First-principles data

Formula	Symmetry	System	Theory	Modulus of rigidity (G) [GPa]	Young's modulus [GPa]	lab value
ZrTiZnN	Cmcm	-	r2SCAN	107	262	-
half-Heusler PbPtZr	-	-	r2SCAN	59	154	-
LuWO4	P-1	-	r2SCAN+U	67	177	-
rhombohedral AlSbO₃	R-3	-	r2SCAN+rVV10	35	86	-
monoclinic ordered CdPbSb₁.₅P₀.₅	C2	-	r2SCAN+rVV10	18	47	-
orthorhombic calcium lead titanium oxide CaPbTi₂O₆	Amm2	-	r2SCAN	51	130	-
BaNi2Ga5	Immm	-	r2SCAN	49	118	-
ErNi3Si	I4mm	-	r2SCAN	64	168	-
trigonal molybdenum nickel phosphide MoNiP₈	P-31c	-	r2SCAN	114	271	-
triclinic W₃CuY₄Sr₈O₂₄	P-1	-	r2SCAN+U+rVV10	67	172	-
tetragonal chromium boride Cr₃B₂	P4/mbm	no spin	r2SCAN	220	538	-
orthorhombic Ti-V-Mn compound Ti₃V₂Mn₃	Immm	-	r2SCAN	71	173	-
Co2RhS4	Imma	-	r2SCAN	57	146	-
Nb2S	C2/m	-	r2SCAN	62	161	-
orthorhombic FeCuPb₂Ba₂O₆	Pnc2	-	r2SCAN+U	29	77	-
trigonal Sc₆MgSi₂Se₁₄	P3	-	r2SCAN	30	78	-
rhombohedral Al₃O₃N	R-3m	-	r2SCAN	150	370	Al3O3N (spinel, Fd-3m): Young's modulus = 330 GPa (298 K)
orthorhombic SrBrCl	Pnma	-	r2SCAN+rVV10	7	20	-
orthorhombic lithium calcium phosphide LiCaP	Pnma	-	r2SCAN	40	95	-
ScNi4As2	P42/mnm	-	r2SCAN	66	174	-
monoclinic titanium vanadium oxide TiV₃O₉	Cc	-	r2SCAN+U	29	71	-
2H-AlAgO₂	-	-	r2SCAN+rVV10	63	170	-
Cu2MnSiSe4	Pmn21	-	r2SCAN	25	66	-
rhombohedral NaBO₂	R-3c	-	r2SCAN	23	60	-